Crystal  Symmetry  Case  Theory  Remark  Result
MoRhTaTi (110)  F-43m  6.6 Å slab  r2SCAN+SOC  -  work function Φ 4.58 eV
HfMgSc2 (110)  P4/mmm  9.0 Å slab  DFT-HSE06  doubtful: it includes the strain energy of another functional's geometry  surface energy 1.26 J/m2
Ni2RhSc3Si3  Amm2  -  DFT-r2SCAN  -  density of states within about 0.4 eV of the Fermi energy 0.475 states/eV per atom
Heusler GdInPd2  -  -  DFT-r2SCAN  -  density of states within about 0.2 eV of the Fermi energy 0.517 states/eV per atom; mean magnitude of the group velocity on the Fermi surface 6.581 10⁵ m/s; degree of spin polarisation around E_F -0.52 %; max. atomic spin moment m_s 6.837 μB